Computed values

third transition state in the aqueous cleavage of the Si-N bond of Si(OSiH3)(NH2)2-NHSiH3 (a cluster model of silicon oxynitride) by HF with HCl, 3 further explicit waters, etchant at 1 mol/L, its parts already together, associative path; at this point: 3 H transfers by ωB97M-V/SMD//B3LYP-D4 => Si-N Wiberg bond order (bond to the leaving group) 0.59, intrinsic atomic orbital charge on the central Si 1.79 e, intrinsic atomic orbital charge on the leaving N -1.13 e
α-cristobalite SiO₂(101) slab bearing 4.9 single silanols (≡Si-OH) per square nanometer of surface, band of the bend of CH bonded to two C and Hf (mixed with the C-C stretch of CH bonded to two C and Hf; the highest in wavenumber of 6 such; 4 modes per cell) at the reacting site after the step O-H* + HfCp2Cl2 → O-Hf(C5H5)2Cl* + HCl, 1.6 nm² cell by r2SCAN+rVV10 (remark: the product may have lower forms) => share of the named motion in the band 54 %
beta-Ga2O3 in C2/m, Hf on Ga's site next to a vacancy of O, on the Ga site with 6 O neighbours at a mean 2.00 Å and the O site with 3 Ga neighbours at a mean 1.87 Å, net spin 1 μB at charge +2 and 0 μB at charge +1, in a metastable form at charge +2 by DD-r2SCAN (remark: one charge is never the lowest (negative U); the pair isn't bound at some charges) => transition level above valence band (+2/+1) 2.31 eV, transition level below conduction band (+2/+1) 3.23 eV
non-crystalline HfO₂ carrying 6.7 fluorine atoms per nm² of surface, C atom (bonded to H, 2 C and Ru; one of 7 alike) of intact adsorbed Ru(EtCp)2, coverage 0.84 per nm² by HSE06 ΔSCF on r2SCAN+rVV10 geometries (remark: its lab check passed, but had no case like this; one small patch, and a learned potential made the glass; the surface is metastable, as it has a lower form) => core-level C 1s binding energy (from the vacuum level of the adsorbate-free surface, calibrated to one measured line) 290.15 eV
reaction Al(CH₃)₂Cl* → Al(CH₃)Cl* + CH₃* on Al/Co-terminated CoAl(110) precovered with 3.3 PF₃ per nm², 0.91 nm² cell by optB88-vdW//rev-vdW-DF2 (remark: the same calculation in rev-vdW-DF2 missed its lab check on clean surfaces' barriers; an adsorbate has partly split) => activation barrier from the adsorbed reactant 0.17 eV
surface reaction HCOOH(ads) → HCO(ads) + OH(ads) on (CH₃)₃CN-covered Mo(110) (2.9 (CH₃)₃CN per nm²), 1.75 nm² cell by rev-vdW-DF2 (remark: this method missed its lab check on clean surfaces' barriers; any barrier to entering the layer is left out) => energy of the transition state relative to the gas-phase reactant -0.95 eV
amorphous HfSiO4, reaction Si-O + CH3OH → Si-OCH3 + H-O of one molecule with one Si-O bond, lowest found in a search over such bonds by rev-vdW-DF2 on r2SCAN+rVV10 geometries (remark: the same calculation in r2SCAN+rVV10 missed its lab check on reaction energies; a learned potential made the glass; the search is unsure in glasses with a metal) => reaction energy (from the free gas and the empty glass, negative if favourable) -0.76 eV
H₃O⁺-assisted hydrolysis of the Hf–N bond of HfF₃-NH₂ (a model cluster for the oxidized hafnium nitride surface) in water, 3 further explicit waters, etchant at 1 mol/L, hydrolysis by ωB97M-V/C-PCM//B3LYP-D4 (remark: this method missed its lab check; includes the metal's uptake of water; the metal may hold too few waters) => Gibbs energy of the reactant complex relative to the separated reactants (25 °C) -195.8 kJ/mol, Gibbs energy of the transition state relative to the separated reactants (Hf-N breaks and H transfer, 25 °C) -158.2 kJ/mol, Gibbs energy of the product complex relative to the separated reactants (25 °C) -216.5 kJ/mol
gaseous Ru(vtms)(CO)3⁺, doublet, cation of: tricarbonyl(vinyltrimethylsilane)ruthenium by ωB97X-D3(BJ) => zero-point energy 4.950 eV
the gas-phase reaction Ag(hfac)(PH3) → Ag(hfac) + PH3, hfac: hexafluoroacetylacetonato by ωB97M-V//PBE0-D3(BJ) (remark: not checked against measurements) => Gibbs energy of reaction at 500 K and 1 bar 42 kJ/mol, Gibbs energy of reaction at 700 K and 1 bar 12 kJ/mol
amorphous In-Ga-Zn oxide (In:Ga:Zn = 1:1:4), Zn atom (bonded to 4 O at 1.93 to 2.09 Å) (the higher in coupling of 2 such), defect-free, quenched sample 6 by r2SCAN with semicore states (remark: such values missed their lab check; a learned potential made the glass) => quadrupole coupling C_Q of ⁶⁷Zn 16.5 MHz
In-Ga-O in the amorphous phase (In:Ga at. ratio 1:2), O atom (bonded to 3 In; 3.33 Å from the defect) at an O vacancy holding two H (charge 0; as two H on metals; the missing O was bonded to 1 In and 2 Ga; nearest metals Ga at 2.0 Å, Ga at 2.2 Å, In at 2.3 Å, Ga at 2.8 Å and Ga at 3.5 Å) by HSE06 on r2SCAN geometries (remark: such values missed their lab check; a learned potential made the glass) => quadrupole coupling C_Q of ¹⁷O 5.19 MHz
bare Al(111) surface, intact adsorbed CO2, coverage 0.91 per nm² by r2SCAN on r2SCAN+rVV10 geometries (remark: at best metastable, as a reacted form is lower) => work function with the adsorbate 4.43 eV
bilayer of α-In2Se3-type In2S3 (fourfold side down) sliding from AbBcA BaAcB to AbBcA CbBaC stacking, sites lettered from the bottom, anions in capitals by optB86b-vdW (remark: not checked against measurements; rough, as the gap is nearly or fully closed; a layer's own planes slip at some shifts, so it may keep its form only by symmetry) => peak interlayer shear stress (out of AbBcA BaAcB stacking) 354 MPa
Si₀.₅Ge₀.₅(100) with Si–OH and Ge–H on every dimer, alternating sides along the dimer row, F atom (bonded to Cl; accepting an H bond from O; one of 3 alike) of intact adsorbed ClF3, coverage 0.82 per nm² by r2SCAN ΔSCF on r2SCAN+rVV10 geometries (remark: not checked against measurements; one random arrangement of the alloy; at best metastable, as a reacted form is lower; less sure, as electrons probably drifted into a level that the hole pulls down) => core-level F 1s binding-energy shift (relative to F bonded to Cl in gaseous ClF3, a mean over 3 such atoms) -4.92 eV, final-state (screening) part of the F 1s shift (relative to F bonded to Cl in gaseous ClF3, a mean over 3 such atoms) -2.76 eV
V_O defect in the vicinity of the interface between Al₂O₃ and the As-terminated (001) surface of In₀.₅Ga₀.₅As, 1.3 Å into the amorphous Al2O3 from interface 2, the lower As-terminated (001) face of In0.5Ga0.5As against Al2O3, at a site bonded to 3 Al by HISS (remark: one site in one model; one charge is only metastable; includes a wider rearrangement of the stack; not converged with the cell's size; the same calculation in HSE06 missed its lab check) => transition level above valence band of In0.5Ga0.5As (+1/0) -0.27 eV
Ta solute atom in the Σ9 (114)/[1-10] symmetric tilt GB of face-centred cubic Cu, substituting for Cu 0.6 Å from the boundary plane, one solute atom per 1.08 nm² by r²SCAN (remark: this method missed its lab check) => segregation energy from a substitutional site in bulk Cu (negative if bound) 0.08 eV
adsorbed Al(C₂H₅)₃ on Al₃Sc(111) (mixed Al/Sc termination, N(CH₃)₂ precoverage 3.4 nm⁻²), 1.16 nm² cell by RPBE//rev-vdW-DF2 (remark: the same calculation in rev-vdW-DF2 missed its lab check on clean surfaces) => adsorption energy (negative if bound) 0.34 eV
4H-SiC, (Cl(C) + Ti(Si)) complex, 4H polytype, charge 0, spin 1/2, on the quasi-cubic site of C and the quasi-cubic site of Si, about Cs symmetry, nucleus: Cl with 2 Si at 2.22 to 2.24 Å and 1 Ti at 2.41 Å, part of the defect, 2.41 Å from the atom with the most spin by HSE06 (remark: the ground state is unsure; the isotropic part lacks core polarization; in a test radical the isotropic part was over 25% off the all-electron value) => isotropic ³⁵Cl hyperfine coupling a -5.42 MHz, axial ³⁵Cl hyperfine coupling b (A∥ = a + 2b) -0.70 MHz
rutile GeO₂ in #136, Mn(Ge) center, charge -1, spin 2, about D2h symmetry, nucleus: O with 2 Ge at 1.85 to 1.87 Å and 1 Mn at 1.92 Å, 1.92 Å from the atom with the most spin, mean of 4 alike by r2SCAN on HSE06 geometries => quadrupole coupling eQVzz/h of ¹⁷O 7.04 MHz, net spin on the atom (in its Voronoi cell) 0.023 electrons
GaN, (Ca(Ga) + Fe(Ga)) complex, charge -1, spin 5/2, about Cs symmetry, nucleus: N with 1 Fe at 1.89 Å, 2 Ga at 1.89 to 1.90 Å and 1 Ca at 2.23 Å, 1.89 Å from the atom with the most spin by PBEsol on HSE06 geometries => isotropic ¹⁴N hyperfine coupling a 5.45 MHz, axial ¹⁴N hyperfine coupling b (A∥ = a + 2b) -0.93 MHz, quadrupole coupling eQVzz/h of ¹⁴N -1.71 MHz, net spin on the atom (in its Voronoi cell) 0.298 electrons
In-Ga-O in the amorphous phase (In:Ga at. ratio 1:1), O atom (neighbours Ga at 1.84 Å (which has 3 O), Ga at 1.87 Å (5 O), In at 2.18 Å (5 O); 3.15 Å from the defect) at an O vacancy holding one H (charge 0; as H on metal; the missing O was bonded to 1 In and 2 Ga; nearest metals Ga at 1.8 Å, In at 2.1 Å, Ga at 2.8 Å, In at 3.5 Å and Ga at 3.7 Å) by HSE06 on r2SCAN geometries (remark: not checked against measurements; a learned potential made the glass; it may ionize in a larger cell; this form is never the stable one in HSE06) => isotropic ¹⁷O hyperfine coupling -57.5 MHz, principal ¹⁷O hyperfine value (smallest in size) -45.8 MHz, principal ¹⁷O hyperfine value (middle in size) -46.8 MHz, principal ¹⁷O hyperfine value (largest in size) -79.7 MHz
diamond cubic Si in Fd-3m, interstitial N next to interstitial O, net spin 0 μB at charge +1 and 1 μB at charge 0 by HSE06 (remark: one charge is never the lowest (negative U); one vibration describes it poorly; from an extrapolated curve; such barriers missed their lab check, and real ones can be far lower) => classical capture barrier from the configuration-coordinate curves (electron capture at charge +1) 0.19 eV
a single Mn adatom on Pd(100) by r2SCAN+rVV10 (remark: this method missed its lab check on metal adatoms; the slab's magnetism may be an artefact) => adsorption energy from the free atom (negative if bound) -4.236 eV